{"formula": "tetragonal Ni₂RhTi₃", "sg": "P4/mmm, tetragonal", "xc": "DFT-r2SCAN", "mean interband ε2 from 800 to 2500 nm": 46}
{"formula": "orthorhombic Ga₂RhTi", "sg": "Cmcm, orthorhombic", "xc": "DFT-r2SCAN", "mean interband ε2 from 800 to 2500 nm": 33}
{"formula": "hexagonal AgGaZr", "sg": "P-62m, hexagonal", "xc": "DFT-r2SCAN", "mean interband ε2 from 800 to 2500 nm": 33}
{"formula": "tetragonal Co₃In₁₆Zr₄", "sg": "P4/mmm, tetragonal", "xc": "DFT-r2SCAN", "mean interband ε2 from 800 to 2500 nm": 37}
{"formula": "tetragonal HfZn₁₂", "sg": "I4/mmm, tetragonal", "xc": "DFT-r2SCAN", "mean interband ε2 from 800 to 2500 nm": 35}
{"formula": "monoclinic CaNiPaS₄", "sg": "P2₁/m, monoclinic", "xc": "DFT-r2SCAN", "mean interband ε2 from 800 to 2500 nm": 8.1}
{"formula": "tetragonal C₂RhSr", "sg": "P4₁, tetragonal", "xc": "DFT-r2SCAN", "mean interband ε2 from 800 to 2500 nm": 15}
{"formula": "Sc2BiS", "sg": "R-3m", "xc": "DFT-r2SCAN", "mean interband ε2 from 800 to 2500 nm": 13}
{"formula": "La2Co2SnGeC", "sg": "Cm", "xc": "DFT-r2SCAN", "mean interband ε2 from 800 to 2500 nm": 25}
{"formula": "monoclinic Pd₆PtTi₂", "sg": "C2/m, monoclinic", "xc": "DFT-r2SCAN", "mean interband ε2 from 800 to 2500 nm": 43}
{"formula": "BaAgSn2S4", "sg": "Cmcm", "xc": "r²SCAN+rVV10", "mean interband ε2 from 800 to 2500 nm": 4.0}
{"formula": "tetragonal AcEuS₂", "sg": "P4/mmm, tetragonal", "xc": "r²SCAN+rVV10", "mean interband ε2 from 800 to 2500 nm": 9.3}
{"formula": "BaAu10Sb", "sg": "Pmmm", "xc": "DFT-r2SCAN", "mean interband ε2 from 800 to 2500 nm": 39}
{"formula": "ZrRuPdGa", "sg": "I-4m2", "xc": "DFT-r2SCAN", "mean interband ε2 from 800 to 2500 nm": 19}
{"formula": "monoclinic BGe₂Pt₈", "sg": "C2/m, monoclinic", "xc": "DFT-r2SCAN", "mean interband ε2 from 800 to 2500 nm": 51}
{"formula": "tetragonal Au₂Sc₂Sn", "sg": "P4/mbm, tetragonal", "xc": "DFT-r2SCAN", "mean interband ε2 from 800 to 2500 nm": 37}
{"formula": "tetragonal MoNb₄Sb₄", "sg": "I4/m, tetragonal", "xc": "DFT-r2SCAN", "mean interband ε2 from 800 to 2500 nm": 37}
{"formula": "monoclinic AlGe₂Sr₂", "sg": "C2/m, monoclinic", "xc": "DFT-r2SCAN", "mean interband ε2 from 800 to 2500 nm": 16}
{"formula": "orthorhombic Au₂Pd₅Sc", "sg": "Pbam, orthorhombic", "xc": "DFT-r2SCAN", "mean interband ε2 from 800 to 2500 nm": 46}
{"formula": "tetragonal Ru₅Sc₃Si₂", "sg": "P4/mbm, tetragonal", "xc": "DFT-r2SCAN", "mean interband ε2 from 800 to 2500 nm": 28}
{"formula": "Sc4NiAu2Zn", "sg": "R-3m", "xc": "DFT-r2SCAN", "mean interband ε2 from 800 to 2500 nm": 23}
{"formula": "hexagonal AlBiC₂Hf₄", "sg": "P-6m2, hexagonal", "xc": "DFT-r2SCAN", "mean interband ε2 from 800 to 2500 nm": 35}
{"formula": "orthorhombic MoPd₅Pt₂", "sg": "Pbam, orthorhombic", "xc": "DFT-r2SCAN", "mean interband ε2 from 800 to 2500 nm": 86}
{"formula": "triclinic AlCu₅Pt₄", "sg": "P-1, triclinic", "xc": "DFT-r2SCAN", "mean interband ε2 from 800 to 2500 nm": 27}